Computed values

| Crystal | Space group | System | Method | Density of states within about 0.4 eV of the Fermi energy [states/eV per atom] |
|---|---|---|---|---|
| La2Pt6Zn | P-3m1, #164 | - | r2SCAN | 0.340 |
| Sc5As4Se | I4/m | neutral Sc vacancy (next to 4 As and 2 Se), 30-atom cell | HISS | 0.056 |
| Au2Cu2Sn | I4mm, #107 | neutral copper-on-gold antisite (CuAu) (10-fold site), periodic cell with 25 atoms | PBEsol | 0.304 |
| Ta7Mo | P2/m, #10 | neutral tantalum-on-molybdenum antisite (TaMo), periodic cell with 32 atoms | r2SCAN+SOC | 1.196 |